bare MgO (100) substrate, surface Mg atom (bonded to 5 O, and to S of the adsorbate; 0.1 Å above the adsorbate-free surface's top heavy atom) beside reacted H2S (split into SH (on Mg) and H (on O)), surface coverage 0.71 nm⁻²; r2SCAN+rVV10 (remark: other products may be lower); min. Mg-O bond distance 2.01 Å; Mg-O bond length (max) 2.35 Å; d(Mg–S_ads) 2.57 Å